| compound | symmetry | system | method | remark | result | observed |
|---|---|---|---|---|---|---|
| monoclinic AlAgMgSe3 | #8 | -3% uniaxial strain along [010] | MS0 | - | computed smallest direct gap 1.481 eV | - |
| orthorhombic B3P2As | #25 | - | GW (G0W0@PBE) | - | computed smallest direct gap 1.843 eV | - |
| monoclinic PTeSe3 | #11 | at 6 GPa | r2SCAN | doubtful | density of states within about 0.2 eV of the Fermi level 0.377 states/eV per atom | - |
| orthorhombic ZnPb2S2Se | #36 | -1.5% biaxial strain in the (001) plane | WC | - | electron effective mass 0.37 electron masses | - |
| gupeiite (Fe3Si) | - | spins ferromagnetic | r2SCAN | - | density of states within about 0.4 eV of the Fermi level 0.692 states/eV per atom; spin polarisation near the Fermi level -47.77 %; largest spin moment on one atom 2.717 μB | Fe3Si (D03, Fm-3m): ordered moment = 2.3 μB (for Fe, B site, approximate, neutron diffraction) |
| rhombohedral Ni4Fe3 | #146 | - | PBEsol | - | computed band gap 0.00 eV | - |
| tetragonal Na2H4InO4Cl | #129 | - | SCAN | doubtful | hole mass (harmonic mean over directions) 5.821 m_e | - |
| tetragonal AlAu7 | #139 | - | OFR2 | - | density of states within about 0.2 eV of the Fermi level 0.283 states/eV per atom | - |